With HSE06, with the vacuum from r2SCAN+rVV10, we obtain for the (001) surface of LiScU₂O₄Cl₈ [C2] an electron affinity by HSE06 at the most stable face of 5.31 eV.